{"compound": "GaAl2PAs2", "space_group": "P3m1", "method": "GW (G₀W₀@PBE)", "calculated band gap [eV]": 1.8}
{"compound": "Tl2SnCl6", "space_group": "Fm-3m", "system": "-0.8% biaxial strain in the (110) plane", "method": "HSE06@PBE", "calculated band gap [eV]": 3.7}